Q: What does r2SCAN+rVV10 give for CsPdGa2 [#166]?
A: The calculated bandgap is 0.00 eV.

Task: estimate the r2SCAN meta-GGA result for the (110) surface of Ni2Cu2Zn3Ge [Pn-3m] (remark: on the NiCuZn2 side of (110), next to Cu and Ni).
Answer: r2SCAN dissociative adsorption energy of H2 (adjacent fragments) -0.77 eV